Calculations on SiOC(CF3)(CHC(CF3)(O)) on the (100) surface of iridium with rev-vdW-DF2 (remark: some starts fell apart, so it may be short-lived) yield a d(O_ads–Ir_surf), shortest of 2.07 Å, a d(C_ads–Ir_surf), shortest of 2.11 Å, a d(Si_ads–Ir_surf), shortest of 2.35 Å, a length of the longest O-C bond within the adsorbed species of 1.35 Å, a longest C–C bond in the adsorbed species of 1.64 Å and a length of the O–Si bond in the adsorbed state of 1.76 Å.